First-principles data

TcI4 (P2/c) was studied in r2SCAN+rVV10, where its per-atom electron population of the occupied Tc(4d) states equals 5.7, its occupied Tc 4d band centre relative to the VBM equals -2.76 eV, its per-atom electron population of the occupied I(5p) states equals 5.1 and its occupied I 5p band centre relative to the VBM equals -2.10 eV. Within HSE, K2HgGeTe4 (I-42m) is found to have a computed direct band gap of 1.06 eV, a computed band gap in the presence of spin-orbit coupling of 0.75 eV and a computed SOC-corrected minimum direct gap of 1.02 eV.